Computed values

| compound | space group | system | theory | remark | result |
|---|---|---|---|---|---|
| Ga₇P₆As | R3, No. 146 | neutral Ga vacancy (site 2 of 3), supercell of 28 atoms | HSE06 | doubtful: a missing or small moment may come from starting with too little spin, or none | computed widest DOS gap near the Fermi level EF 1.925 eV; computed energy separation between the highest filled and lowest empty states 0.000 eV |
| K₃OBr | P4/mbm, No. 127 | neutral Br vacancy, supercell of 30 atoms | GW (G0W0@HSE06) | doubtful | computed widest DOS gap near the Fermi level EF 1.654 eV |
| Li2RaGeTe2Se2 | Fmm2 | - | PBEsol | - | volume per atom 28.7 A^3/atom |
| Ti₃Ta₂Zr₃Si₈ | Pm, No. 6 | - | r2SCAN+SOC | - | density of electronic states g(E) within roughly 0.4 eV on either side of the Fermi level 0.454 states/eV per atom |
| RhIrMoW | Pmmm, No. 47 | Mn dopant on a Rh site, substituted fraction x = 1/8 | r²SCAN | - | lattice constant a 3.865 Å; lattice parameter b 3.887 Å; lattice parameter c 3.907 Å; average bond length at the dopant site (12 nearest neighbors) 2.745 Å; atomic volume change ΔΩ/Ω0 -0.067 % |
| MoN | P3m1, No. 156 | vanadium dopant on a Mo site, substituted fraction x = 1/18 | GAM | doubtful: it includes the strain energy of another functional's geometry | ΔE_sub -1.85 eV |
| VZrSe₄ | P2/m, No. 10 | - | HSE06+D3(BJ) | - | net magnetization 0.20 μB per atom |
| B1 InP | - | Ag dopant on an In site, substituted fraction x = 1/16 | PBEsol | - | ΔE_sub 0.78 eV |
| AuCuCs₂Cl₆ | I4/mmm, No. 139 | - | PBEsol+U | - | CBM effective mass 0.87 m₀ |
| Al₇InP₄As₄ | Pm, No. 6 | Si dopant on a P site (site 2 of 4), substituted fraction x = 1/16 | LDA | doubtful: it includes the strain energy of another functional's geometry | ΔE_sub 2.47 eV |
| Ga₃Mg | Pm3̄m, No. 221 | Pb dopant on a Ga site, substituted fraction x = 1/24 | PBEsol | - | lattice constant a 4.181 Å; average bond length at the dopant site (12 nearest neighbors) 3.105 Å; atomic volume change ΔΩ/Ω0 3.412 % |
| PdCu₅TiY | Pmm2, No. 25 | - | MS-PBEl | doubtful: it includes the strain energy of another functional's geometry | formation energy from the elements -0.25 eV/atom |
| Sc₄S | R3̄m, No. 166 | - | r²SCAN | - | volume per atom 22.8 A^3/atom |
| In₂CuCa | Cmcm, No. 63 | - | HSE06 | - | density of electronic states g(E) within roughly 0.4 eV on either side of the Fermi level 0.263 states/eV per atom |
| Zr₅Sc₄(1 1 0) surface | I4/mmm, No. 139 | 6.7 Å thick film | HISS | - | computed energy band gap 0.00 eV |
| Ni₃MnTe₂Se₂ | Cmm2, No. 35 | - | optB86b-vdW | doubtful: it includes the strain energy of another functional's geometry | ΔH_mix relative to MnNi₃Se₄ (P4̄3m) and MnNi₃Te₄ (P4̄3m) -4.241 meV/atom |